DFT results

- AuCu5Ge5BO18 [No. 1]: r²SCAN+U Young's modulus of elasticity 73 GPa
- TiO2-II [Pbcn]: DFT-r2SCAN Young's modulus of elasticity 247 GPa; vs measured: TiO2 (tetragonal): Young's modulus 283 GPa
- Nb4Al4Si7C14 [P3m1]: DFT-r2SCAN Young's modulus of elasticity 422 GPa
- NdCuGe [P63/mmc]: DFT-r2SCAN Young's modulus of elasticity 132 GPa